Calculated properties

formula & space group & case & method & DOS within ~0.2 eV of E_F [states/eV per atom] \\
\hline
Ru₄Pt (101̄0) surface & P6₃/mmc, no. 194 & 7.0 Å film & HSE06 & 0.743 \\
Ba₂Mg₂Ga (010) surface & C2/c, no. 15 & 11.1 Å film & r²SCAN+D3(BJ) & 0.745 \\